DFT results

Crystal & Symmetry & System & Theory & Remark & Electron work function [eV] & lab value \\
\hline
Ru3Ir & P63/mmc & (0001) surface, 8.6 Å film & LDA & - & 5.55 & - \\
MgPtPd4 & #65 & (0 1 0) slab, d_slab = 11.6 Å & r2SCAN & - & 4.92 & - \\
MoCrC & #156 & (11-20) slab, d_slab = 7.3 Å & LDA & - & 4.41 & - \\
USbS & P4/nmm & (100) surface, 10.0 Å film & LDA & - & 4.13 & - \\
hexagonal YSi2 & - & (10-11) slab, d_slab = 10.4 Å & r2SCAN & - & 4.00 & YSi2 (phase not stated): work function = 3.2 eV (thermionic emission) \\
Sc4PtNi2Au & #166 & (10-10) slab, d_slab = 3.9 Å & HSE06 & - & 3.07 & - \\
AgIn4 & #87 & (0 0 1) slab, d_slab = 7.3 Å & N12 & doubtful: the cell's symmetry or starting geometry may have kept it from a lower structure & 3.77 & - \\
FePTe & P21/c & (001) surface, 13.7 Å film & LDA & - & 4.93 & - \\
SrMgZn2Si2 & P-3m1 & (11-20) surface, 6.3 Å film & PBEsol & - & 4.10 & - \\
ScZr3Cu4 & #123 & (1 1 0) slab, d_slab = 4.5 Å & r2SCAN+SOC & - & 3.40 & - \\
IrPdZnSn & I-4m2 & (100) surface, 12.4 Å film & PBEsol & - & 4.65 & - \\
Pt4Pd3 & #71 & (0 1 0) slab, d_slab = 3.9 Å & PBEsol & - & 5.58 & - \\
Ti3W3Al2 & #155 & (10-10) slab, d_slab = 8.2 Å & HSE06 & - & 4.02 & - \\
SrZn3 & #12 & (1 0 0) slab, d_slab = 6.1 Å & HSE06 & - & 2.61 & - \\
LaRuIrB2 & #119 & (1 0 0) slab, d_slab = 3.9 Å & HSE06 & - & 4.60 & - \\
La3Co3Bi & #176 & (0001) slab, d_slab = 4.2 Å & PBEsol & - & 2.80 & - \\
Y2RhSn & P21/m & (010) surface, 3.9 Å film & TM & - & 3.60 & - \\
Co3PtNi2 & P3m1 & (11-20) surface, 7.7 Å film & r2SCAN & - & 4.49 & - \\
Ti2Ta2C3 & #12 & (0 0 1) slab, d_slab = 10.4 Å & HSE06 & - & 3.23 & - \\
Ir3Si & - & (101) film, about 11 Å thick & r2SCAN & - & 5.07 & - \\
Co2AgCu & #166 & (11-20) slab, d_slab = 6.5 Å & HSE06 & - & 4.09 & - \\
Ta4NiP & #124 & (1 0 1) slab, d_slab = 3.8 Å & LDA & - & 3.98 & - \\
Co4InO8 & #216 & (0 0 1) slab, d_slab = 8.1 Å & r2SCAN & - & 5.74 & - \\
ZrCuGa & #187 & (11-20) slab, d_slab = 6.2 Å & LDA & - & 4.23 & - \\
Au5Zn4Ge & #123 & (1 1 0) slab, d_slab = 6.8 Å & HSE06 & - & 4.69 & - \\
SrPdNiZn & #160 & (11-20) slab, d_slab = 8.5 Å & r2SCAN & - & 3.48 & - \\
rock-salt YSe & #225 & (0 0 1) slab, d_slab = 5.7 Å & PBEsol & - & 3.05 & - \\
RuCuZn2 & R-3m & (11-20) surface, 13.4 Å film & optPBE-vdW & - & 4.35 & - \\
TiMoC & - & (11-20) thin film, ca. 8 Å thick, outermost titanium exchanged for aluminum & r2SCAN & - & 4.08 & - \\
MgV4GaC2 & #187 & (11-20) slab, d_slab = 5.8 Å & r2SCAN+D3(BJ)-ATM & - & 3.62 & - \\
Y2C & - & (001) thin film, ca. 8 Å thick, outermost yttrium exchanged for scandium & r2SCAN & - & 2.86 & - \\
Co5CuGa4 & #123 & (1 1 0) slab, d_slab = 4.0 Å & PBEsol & - & 4.66 & - \\